formula; space group; case; theory; remark; result
B₂PSb; R3m; +3% uniaxial strain parallel to [0001]; PBEsol on HSE06 bands+SOC; doubtful; "300 K hole mobility μp, avg. over crystal directions 2206 cm²/Vs; hole mobility parallel to the applied stress at 300 K 825.6 cm²/Vs; 300 K mobility of holes averaged over directions perpendicular to the stress 2896 cm²/Vs"
tetragonal PbTiO₃; -; under biaxial strain of +1.6% in the (001) plane; PBEsol on HSE06 bands+SOC; -; "300 K hole mobility μp, avg. over crystal directions 83.95 cm²/Vs; average hole drift mobility in the plane of strain at 300 K 104.1 cm²/Vs; component of the hole mobility tensor normal to the strained plane at 300 K 43.73 cm²/Vs"
thallium yttrium sulfide (TlYS₂); R3̄m; -; PBEsol on HSE06 bands+SOC; -; "300 K hole mobility μp, avg. over crystal directions 99.67 cm²/Vs; hole drift mobility μp (⊥ c, T = 300 K) 77.43 cm²/Vs; hole mobility along the c axis at 300 K 144.2 cm²/Vs"
AlBNAs; R3m; -2% uniaxial strain parallel to [0001]; PBEsol on HSE06 bands+SOC; doubtful; "300 K hole mobility μp, avg. over crystal directions 273.6 cm²/Vs; hole mobility parallel to the applied stress at 300 K 37.63 cm²/Vs; 300 K mobility of holes averaged over directions perpendicular to the stress 391.6 cm²/Vs"